intermetallic Cd₂Ga₂Sn₃ (C2/c) (P-1 order with 75% unlike pairs) was studied in PBEsol+D3, where its density of states within about 0.4 eV of the Fermi energy equals 0.444 states/eV per atom.
intermetallic VMoCu₁₄ (Imm2) (on the lattice of VMoNi14) was studied in GGA-PBEsol, where its density of states within about 0.4 eV of the Fermi energy equals 0.572 states/eV per atom, its electron spin polarization in an energy window around E_F equals 6.50 % and its largest local magnetic moment (spin contribution) equals 1.085 Bohr magnetons.